formula & symmetry & theory & result \\
\hline
Cs2ORb4Te2 & C2/m & DFT (PBEsol) & average electron effective mass 0.26 m0 \\
ordered Hf0.25Zr0.75Ga & Cm & PET-OMAD-S (machine-learned potential) & lowest zone-center optical phonon frequency (negative if imaginary) 73.75 cm⁻¹ \\
AgB2CuSe4 & P-1 & HSE06 hybrid DFT & formation enthalpy -0.12 eV/atom \\
ordered Rb0.5K0.5AgSe & P4mm & r2SCAN meta-GGA & formation enthalpy -0.79 eV/atom \\